First-principles data

- MoRb₂Cl₆ (R3̄m, #166): DFT-HSE06 maximum absolute site-projected moment within Mo spheres 1.39 Bohr magnetons
- C₂H₅CuO₄P (P2₁/c, #14): DFT-HSE06 maximum absolute site-projected moment within Cu spheres 0.78 Bohr magnetons
- C14H10Au2CuN6 (P21/c): DFT-HSE06 maximum absolute site-projected moment within Cu spheres 0.75 Bohr magnetons
- AuF₂ (Immm, #71): DFT-HSE06 maximum absolute site-projected moment within Au spheres 0.57 Bohr magnetons
- MnNaK₂F₆ (I4/mmm, #139): DFT-HSE06 maximum absolute site-projected moment within Mn spheres 3.29 Bohr magnetons
- NiPb₂TeO₆ (Fm3̄m, #225): DFT-HSE06 maximum absolute site-projected moment within Ni spheres 1.73 Bohr magnetons
- K2Fe2O(BO3)2 (P321): DFT-HSE06 maximum absolute site-projected moment within Fe spheres 3.75 Bohr magnetons, maximum absolute site-projected moment within O spheres 0.10 Bohr magnetons
- V₃BaRb₂F₁₂ (C2/m, #12): DFT-HSE06 maximum absolute site-projected moment within V spheres 1.90 Bohr magnetons